HSE06 predicts that alpha-SrBr₂ has a calculated energy band gap of 5.54 eV.
r²SCAN+rVV10 gives monoclinic Bi₂PdHfO₆ in #14 a calculated energy band gap of 1.14 eV.
HSEsol predicts that orthorhombic SnWO₄ in #52 has a calculated direct band gap of 2.05 eV, a calculated energy gap including spin-orbit interaction of 1.94 eV, a mass density of 7.58 g/cm^3 and an E_hull (compound itself excluded from the hull) of 18 meV per atom. Experimentally, it has a band gap of 1.7 eV (α, orthorhombic). Experimentally, SnWO4 (β, cubic, P213) has a band gap of 2.6 eV.
r²SCAN gives a (201̄) slab of monoclinic Co₃Se₄ in #12 a work function Φ of 5.25 eV.
r²SCAN+U gives monoclinic Ni₂InGaO₅ in #12 a calculated direct band gap of 1.80 eV.
r²SCAN predicts that Mo4RhB4 in P-4m2 has a V/N of 10.8 Å^3/atom.
r²SCAN+DMFT on the frontier bands at 600 K with U = 3.1 eV and J = 0.47 eV gives orthorhombic VO₂ in #60 (u: 3.1, j: 0.47, bands: r2scan, kelvin: 600) an instantaneous local moment √⟨m_z²⟩ from DMFT for the frontier bands of 1.03 μ_B.
r²SCAN gives Ga2GeO5 in P21/c (no spin) a mass density of 5.74 g/cm^3 and a cohesive energy of the solid of 4.94 eV per atom. As measured, Ga2GeO5 (Pnnm) has a density of 4.98 g/cm³.